{"compound": "bare (101̄0) face of ruthenium", "system": "reaction aniline → C6H6N* + H* (by C-H scission), supercell area 0.92 nm², p_gas = 10 Pa", "method": "transition-state theory on optB88-vdW//r2SCAN+rVV10", "remark": "r2SCAN+rVV10 missed its lab check on sticking probabilities; its electronic state is in doubt; r2SCAN+rVV10's magnetism here may be an artefact", "Arrhenius activation energy of the reaction from the adsorbed state (250 °C) [eV]": 0.26, "log10 of the rate constant of the reaction from the adsorbed state in s⁻¹ (250 °C)": 10.6, "log10 of the reverse rate constant in s⁻¹ (250 °C)": 6.4, "log10 of the reaction probability per collision (250 °C)": 0.0}
{"compound": "dissociation of an isolated RuOBr₄ molecule into RuOBr₃ and Br⁻ upon capture of a free electron", "method": "PBE0-D3(BJ)//ωB97X-D3(BJ)", "remark": "not checked against measurements", "thermochemical threshold energy at 0 K [eV]": -2.14}
{"compound": "amorphous SiO₂ with 4.1 OH/nm²", "system": "bis(tert-butylimido)bis(dimethylamido)molybdenum adsorbed on a full inhibitor layer of butylphosphonic acid (bound by BuPO3H2 + OH* → PC4H10O3* + H2O; 3.4 per nm²), less one molecule per cell,, supercell area 1.45 nm², p_gas = 10 Pa", "method": "transition-state theory on r2SCAN+rVV10", "remark": "not checked against measurements; one patch of a glass that a learned potential made; the slab has a lower form; with estimated vibrations", "log10 of the equilibrium fractional coverage by the intact molecule, ignoring reactions (250 °C)": -7.0}
{"compound": "bare Al(111) following sulfur adsorption, 10.9 × 10¹⁴ cm⁻² S added", "system": "removal of one surface atom as Al(g), surface area of 0.83 nm² per cell", "method": "r2SCAN+rVV10", "remark": "not checked against measurements; a rebuilt layer, which a real surface needn't reach; an upper bound", "removal energy (at the easiest site found, with any ligands taken from the surface) [eV]": 4.42}
{"compound": "Cu_Si substitutional defect at the (110) twin boundary in MnP-type NiSi", "system": "areal solute density 1/0.68 nm⁻²", "method": "RPBE", "remark": "not checked against measurements; the fracture surfaces are metastable", "Rice-Wang change in the work of separation per solute atom (negative if embrittling) (solute at its most stable site on either fracture surface) [eV]": 0.23}
{"compound": "CH₃ adlayer on Al-terminated RuAl(100)", "system": "in-plane cell area 1.07 nm²", "method": "rev-vdW-DF2", "work function (9.3 per nm²) [eV]": 5.34, "mean Bader charge per adsorbate (9.3 per nm²) [e]": -0.70, "work function (10.2 per nm²) [eV]": 5.41, "mean Bader charge per adsorbate (10.2 per nm²) [e]": -0.69, "work function (11.2 per nm²) [eV]": 5.56, "mean Bader charge per adsorbate (11.2 per nm²) [e]": -0.68}
{"compound": "otherwise H-covered Si(110)", "system": "band of the Si-H stretch of SiH bonded to Ge and two Si (one mode per cell) at the reacting site after the step Cl* + H* → HCl(g) (at two bonded surface atoms (Ge-Cl and Ge-H)), 1.3 nm² cell", "method": "r2SCAN+rVV10", "remark": "the product may have lower forms", "mean length of the stretching bonds [Å]": 1.497, "Cartesian force constant between the bond's two atoms (along the bond) [eV/Å²]": 15.6}
{"compound": "freestanding ZrO₂ membrane with (001) faces and 6 cation layers, derived from the tetragonal P42/nmc polymorph", "system": "reference cell for hkl: 3.6 × 3.6 × 5.2 Å, adsorbate loading per face: 2 H₂O per 26 Å²", "method": "PBEsol on r2SCAN+rVV10 geometries", "remark": "the same calculation in r2SCAN+rVV10 missed its lab check; the film left that phase as it relaxed, and what it became depends on the search", "energy change from the bare film (per H2O taken up, negative if favorable) [eV]": -1.397}
{"compound": "4H-SiC", "space_group": "P63mc", "system": "Mo on Si's site, on the quasi-cubic site of Si, net spin 0 μB at charge +2 and 1 μB at charge +1", "method": "HISS", "remark": "such values missed their lab check", "vertical emission energy if radiative (electron capture at charge +2) [eV]": 2.72, "vertical photoionization energy (electron release from charge +1) [eV]": 3.47, "vertical emission energy if radiative (hole capture at charge +1) [eV]": 0.21, "vertical photoionization energy (hole release from charge +2) [eV]": 0.96}
{"compound": "an extra Ir atom in hydrogenated amorphous silicon nitride (SiN:H) with 20% H", "system": "charge +2, Fermi level at mid-gap, mean over cells' lowest sites", "method": "r2SCAN", "remark": "not checked against measurements; the glass is a bond-switching model; charge or spin leaves the guest in some cells; the glass settled further in some cells", "solution energy (against bulk Ir) [eV]": 4.26, "solution energy (against a free Ir atom) [eV]": -2.84}
{"compound": "amorphous oxide of Ga and Zn in the atomic ratio 5:1", "system": "O atom (bonded to 2 Ga and 1 Zn; 3.69 Å from the defect) at an O vacancy holding one H (charge -1; as H on metal; the missing O was bonded to 3 Ga; nearest metals Ga at 1.5 Å, Ga at 1.7 Å, Ga at 1.9 Å, Ga at 3.3 Å and Ga at 3.5 Å)", "method": "r2SCAN", "remark": "not checked against measurements; a learned potential made the glass; metals trap two of the electrons, and in HSE06 such forms are almost never as stable as charge +1; without the cell's charged background, about 0.2 eV higher per unit of positive charge; with the core hole its sign may differ", "initial-state O 1s binding-energy shift (relative to its element's mean in the defect-free film) [eV]": 0.36, "initial-state O 1s binding-energy shift (relative to the same atom without the defect) [eV]": 0.19}
{"compound": "zinc-blende boron nitride", "system": "arsenic atom occupying a boron lattice site (As_B), 1 × 10²⁰ cm⁻³ defects in the +1 charge state, 1 unpaired electron each, excluding scattering by free carriers", "method": "HSE06 (partly with r2SCAN force constants) + T-matrix and Boltzmann transport", "remark": "the same calculation in r2SCAN missed its lab check on dopants that give free carriers; the defect's scattering is probably a little low; leaves out scattering by the defect's spin or reorientation; from a small supercell, whose images affect the defect strongly", "lattice thermal conductivity at 200 K [W/(m K)]": 506, "lattice thermal conductivity at 400 K [W/(m K)]": 291, "lattice thermal conductivity at 600 K [W/(m K)]": 253}
{"compound": "gas-phase TS for WCl₅ + Si(NH₂)₄ → W(NHSi(NH₂)₃)Cl₄ + HCl", "system": "doublet path, step 2 of 2; second reactant: a molecular model of an amino group; surface modeled: silicon nitride", "method": "ωB97X-V", "remark": "another of the model's groups binds in the highest saddle, which may lie too low", "net spin population on the first reactant's atoms": 0.96}
{"compound": "the gas-phase silylation SiBr4 + SiH4 → SiH3SiBr3 + HBr", "method": "transition-state theory with Eckart tunneling on ωB97M-V//ωB97X-D3(BJ)", "remark": "not checked against measurements", "log10 of the rate constant in cm³ molecule⁻¹ s⁻¹ (100 °C, high-pressure limit)": -48.4, "log10 of the rate constant in cm³ molecule⁻¹ s⁻¹ (200 °C, high-pressure limit)": -40.8, "log10 of the rate constant in cm³ molecule⁻¹ s⁻¹ (300 °C, high-pressure limit)": -35.8, "log10 of the rate constant in cm³ molecule⁻¹ s⁻¹ (400 °C, high-pressure limit)": -32.2}
{"compound": "Si-N hydrolysis reaction, assisted by H₂PO₄⁻, in aqueous etching of silicon nitride (modeled as a Si(OH)₃-NHSiH₃ cluster)", "system": "extra explicit waters: 3, etchant: 1 M, mechanism: associative", "method": "LC-ωPBE-D3(BJ)/SMD//B3LYP-D4", "remark": "this method missed its lab check; ωB97M-V's Si-N barriers are far below those from measured etch rates", "Gibbs energy barrier at 25 °C (largest rise from the reactants or any minimum reached first) [kJ/mol]": 53.7, "log10 of the Eyring rate per bond in s⁻¹ (25 °C, 1 mol/L of etchant)": 3.4}
{"compound": "the reaction SiH4* + Br* → SiH3* + HBr* on Mo(110) precovered with 3.6 Br per nm²", "system": "1.12 nm² cell", "method": "rev-vdW-DF2", "remark": "not checked against measurements; an adsorbed state may be short-lived; it may split as it lands", "reaction energy (each species adsorbed separately) [eV]": 1.80}
{"compound": "free-standing (1̄01) slab of monoclinic (P21/c) Hf₀.₅Zr₀.₅O₂ with 8 cation layers", "system": "Hf/Zr alternating plane by plane, εxx = εyy = +3%, unpassivated", "method": "r2SCAN+rVV10", "remark": "not checked against measurements; the k-mesh can miss a band edge", "electron affinity (from the bulk band edge, mean of both faces) [eV]": 2.21}
{"compound": "an O vacancy in amorphous In-Ga-Zn oxide (In:Ga:Zn = 1:1:2)", "system": "30 sampled sites that can trap electrons, Fermi level at the conduction band minimum", "method": "HSE06 (relaxed in HSE06)", "remark": "a learned potential made the glass; not checked against measurements", "share of sites whose stable charge is 0 [%]": 63, "share of sites whose stable charge is +2 [%]": 37}
{"compound": "an intermediate of the gas-phase ligand exchange WF6 + AlCl3 → WClF5 + AlCl2F", "system": "singlet, with both the old and the new bonds", "method": "ωB97X-D3(BJ)", "entropy at 298 K and 1 bar relative to the separated reactants [J/(mol K)]": -154.2, "total Hirshfeld charge on the first reactant's atoms [e]": 0.04}
{"compound": "the gas-phase reaction (CH3)2NNH2 → CH3NCH2 + NH3", "method": "r2SCAN+rVV10//PBE0-D3(BJ)", "remark": "not checked against measurements", "reaction enthalpy at 298 K [kJ/mol]": -36.9}
{"compound": "gaseous InH2(OH2)", "system": "name: aquadihydridoindium", "method": "ωB97X-D3(BJ)", "In-H distance (center to ligand) [Å]": 1.760, "In-O distance [Å]": 2.508, "H-In-H angle [degrees]": 119, "H-In-O angle [degrees]": 88}
{"compound": "amorphous In-Ga-Zn oxide (In:Ga:Zn = 10:1:1)", "system": "O atom (bonded to 4 In; to 3 In without the defect; 3.73 Å from the defect) at an O vacancy holding one H (charge +1; as H on metal; the missing O was bonded to 3 In; nearest metals In at 1.9 Å, In at 2.2 Å, In at 2.8 Å, In at 3.3 Å and In at 3.6 Å)", "method": "LAK on r2SCAN geometries", "remark": "such values missed their lab check; a learned potential made the glass", "quadrupole coupling C_Q of ¹⁷O [MHz]": -2.47}
{"compound": "protonation of adsorbed acac by CH₃OH* to form Hacac* and CH₃O* on Pt(111)", "system": "Hacac: acetylacetone (enol), acac: acetylacetonate", "method": "r2SCAN+rVV10//rev-vdW-DF2", "remark": "the same calculation in rev-vdW-DF2 missed its lab check", "activation barrier from the separately adsorbed reactants [eV]": 0.24}
{"compound": "InGaZnO₄ with an amorphous structure", "system": "O atom (bonded to 1 In, 1 Ga and 1 Zn at 1.88 to 2.13 Å), quenched structure 7, no defects", "method": "LAK on r2SCAN geometries", "remark": "such values missed their lab check; a learned potential made the glass", "quadrupole coupling C_Q of ¹⁷O [MHz]": 4.01}
{"compound": "hydroxylated monoclinic HfO₂(1̄11) with 2.3 × 10¹⁴ terminal and 2.3 × 10¹⁴ bridging OH cm⁻², after adsorbing 4.6 × 10¹⁴ HCl cm⁻²", "system": "surface area of 1.31 nm² per cell", "method": "RPBE//r2SCAN+rVV10", "shift of the vacuum level from the unmodified surface (against the potential deep in the slab) [eV]": 1.18}
{"compound": "B11 TiAu", "system": "crystal structure from r2SCAN", "method": "PBEsol", "ballistic conductance per area (across the (001) plane) [×10¹⁵ S/m²]": 0.346, "ballistic conductance per area (across the (100) plane) [×10¹⁵ S/m²]": 0.630, "ballistic conductance per area (across the (110) plane) [×10¹⁵ S/m²]": 0.579, "ballistic conductance per area (across the (101) plane) [×10¹⁵ S/m²]": 0.575, "ballistic conductance per area (across the (111) plane) [×10¹⁵ S/m²]": 0.558}
{"compound": "chromium-doped wurtzite AlN (33.3% of cation sites)", "system": "0 GPa, one Al₃₂Cr₁₆N₄₈ quasirandom supercell, lowest of the unconstrained ferroelectric switching paths found, 48 formula units", "method": "HSE06 on r2SCAN+rVV10 geometries", "remark": "a structure has almost no gap, so the k-mesh may be too coarse; the saddle is unconfirmed; a structure wasn't relaxed in its final electronic state; an electronic state is unsure", "theoretical band gap (at the transition state) [eV]": 0.70}
{"compound": "bimolecular oxidative-addition reaction between MoCl₄(g) and N₂H₄(g) producing Mo(NH₂)₂Cl₄(g)", "method": "ωB97M-V//ωB97X-D3(BJ)", "remark": "this method missed its lab check on activation energies", "transition-state enthalpy at 298 K (relative to the separated reactants, triplet path, step 2 of 2) [kJ/mol]": 63.8}
{"compound": "reaction WOCl₄(g) → WOCl₃(g) + Cl(g)", "method": "PBE0-D3(BJ)//ωB97X-D3(BJ)", "remark": "not checked against measurements", "bond dissociation energy at 0 K [eV]": 2.94}
{"compound": "gas-phase reaction RhCl3 + SiH4 → RhHCl2 + SiH3Cl", "method": "ωB97M-V//PBE0-D3(BJ)", "remark": "not checked against measurements; unsure, as CCSD(T) disagrees; a ground state's spin is unsure", "reaction enthalpy at 298 K [kJ/mol]": -104.5, "Gibbs energy of reaction at 298 K and 1 bar [kJ/mol]": -112, "Gibbs energy of reaction at 500 K and 1 bar [kJ/mol]": -117, "Gibbs energy of reaction at 700 K and 1 bar [kJ/mol]": -123}
{"compound": "cubic yttrium(III) oxide", "space_group": "Ia3̄", "system": "hafnium atom occupying an yttrium lattice site (Hf_Y), ground-state configuration in each charge state", "method": "DD-r2SCAN", "remark": "not checked against measurements", "relaxation volume (charge +1, Fermi level at the valence band top) [Å³]": -8.0, "relaxation volume (charge +1, Fermi level at the conduction band bottom) [Å³]": -3.4, "slope of the formation energy with tensile biaxial strain in the (001) plane (charge +1, Fermi level at the valence band top, minimum over orientations) [meV/%]": 73, "slope of the formation energy with tensile biaxial strain in the (001) plane (charge +1, Fermi level at the valence band top, maximum over orientations) [meV/%]": 83, "slope of the formation energy with tensile strain under uniaxial stress along [110] (charge +1, Fermi level at the valence band top, minimum over orientations) [meV/%]": 14, "slope of the formation energy with tensile strain under uniaxial stress along [110] (charge +1, Fermi level at the valence band top, maximum over orientations) [meV/%]": 45}
{"compound": "pristine Mo(110) against hydroxylated m-ZrO₂(1̄11) carrying 4.5 μ-OH per nm²", "system": "initial uptake of MoO2Cl2 after the inhibitor 3-hexyne (100 Pa; a full layer wherever it stays), precursor gas at 10 Pa", "method": "transition-state theory on rev-vdW-DF2//r2SCAN+rVV10 (no better than guessing on published processes)", "remark": "this method missed its lab check on sticking probabilities; first steps on ideal surfaces, not a film's selectivity; this approach missed its lab check on selectivity; uptake on Mo(110) is rough; uptake on ZrO2 is rough", "log10 of the uptake rate on Mo(110) over that on ZrO2 (250 °C)": -7.7, "log10 of the uptake rate on Mo(110) over that on ZrO2 (400 °C)": -7.1, "log10 of the uptake rate on Mo(110) over that on ZrO2 (550 °C)": -6.6}